DD-r2SCAN predicts that Ga on Si's site next to O on C's site in 4H-SiC [P63mc] (in its lowest form at each charge) (remark: not checked against measurements) has a lowest eigenvalue of the elastic dipole tensor in charge state 0 (positive for lattice expansion) of 2.9 eV, an intermediate eigenvalue of the elastic dipole tensor in charge state 0 (positive for lattice expansion) of 4.3 eV and a largest principal value of the elastic dipole tensor in charge state 0 (positive for lattice expansion) of 15.8 eV.
DFT (r2SCAN) gives AlP (F-43m) with 6.25% of the Al atoms replaced by C (1.5×10²¹ cm⁻³) (periodic neutral impurities, r2SCAN lattice of the undoped host, spin-orbit coupling neglected) (remark: not checked against measurements) a net magnetisation per impurity atom of 0.81 μ_B, a magnetic moment of the carbon atom of 0.11 μ_B and a magnetic moment on the ligands of C of 0.15 μ_B.
DFT (r2SCAN) predicts that an O atom (bonded to 1 Ga and 3 Zn; 3.64 Å from the defect) at an O vacancy holding two H (charge +2; as one H on metal and a hydroxyl; the missing O was bonded to 2 Ga and 1 Zn; nearest metals Ga at 1.7 Å, Zn at 2.0 Å, Ga at 2.9 Å, Zn at 3.0 Å and Ga at 3.3 Å) in amorphous ternary oxide containing gallium and zinc in a mole ratio of 1 to 5 (remark: not checked against measurements; a learned potential made the glass; without the cell's charged background, about 0.2 eV higher per unit of positive charge; with the core hole its sign may differ) has a ΔE_B(O 1s, initial state) with respect to the pristine-film O average of 0.24 eV and an initial-state O 1s core-level binding energy shift relative to the same atom in the defect-free structure of 0.16 eV.
r2SCAN+rVV10 gives the reaction NH3(g) + CH3* → NH2* + CH4(g) (exchange with a surface group; the molecule's H atom bonds to the surface group's C atom, and the rest of the molecule stays on the surface) at a surface Ga atom on otherwise clean GaN(10-10) under −1.5% in-plane strain (neighbouring N atom carrying H, lateral cell area 1.28 nm²) a ZPE correction to the adsorption energy of the unreacted adsorbed state of 0.13 eV and a ZPE correction to the reaction energy, separated reactants → separated products of 0.00 eV.